Computed values

Crystal & Symmetry & Case & Functional & Remark & Formation energy (E$_F$ = E$_g$/2) [eV] \\
\hline
AgIr(SO$_4$)$_2$ & #12 & point defect $\mathrm{Cl_{O}}$, site 8j at 0.02 0.26 0.29, in the growth that favours it most & r2SCAN with HSE06 band edges & further charges may be stable & 2.05 \\
ErPO$_4$ & #141 & point defect $\mathrm{S_{O}}$, in the growth that favours it most & r2SCAN with HSE06 band edges & further charges may be stable & 2.06 \\
Zn4Te3Se & P-43m & Co on Zn's site, in the growth that favours it most & r2SCAN+rVV10 with HSE06 band edges & - & 0.40 \\
NaP & #19 & point defect $\mathrm{Si_{P}}$, site 4a at 0.15 0.18 0.12, in the growth that favours it most & r2SCAN with HSE06 band edges & - & 1.47 \\
LiCa7Ge3H3 & Pnma & interstitial Li, in the growth that favours it most & r2SCAN with HSE06 band edges & - & 0.87 \\
wurtzite AlN & P63mc & Er on Al's site, in the growth that favours it most & r2SCAN with HSE06 band edges & - & 1.95 \\
Tl$_4$SiS$_4$ & #9 & point defect $\mathrm{P_{S}}$, site 4a at 0.47 0.06 0.62, in the growth that favours it most & r2SCAN+rVV10 with HSE06 band edges & - & 0.60 \\
LiScO$_2$ & #141 & point defect $\mathrm{V_{O}}$, in the growth that favours it most & r2SCAN with HSE06 band edges & further charges may be stable & -1.08 \\
Sr2Ti3O8 & C2/m & N on O's site, site 4i at 0.09 0 0.4, in the growth that favours it most & r2SCAN with HSE06 band edges & - & 1.99 \\
BaSbO$_2$Cl & #63 & point defect $\mathrm{N_{O}}$, in the growth that favours it most & r2SCAN with HSE06 band edges & further charges may be stable & 2.33 \\
Cd$_2$BeO$_3$ & #36 & point defect $\mathrm{V_{Cd}}$, in the growth that favours it most & r2SCAN with HSE06 band edges & - & 2.96 \\
CdZnS2 & P-4m2 & interstitial S, in the growth that favours it most & r2SCAN with HSE06 band edges & - & 1.50 \\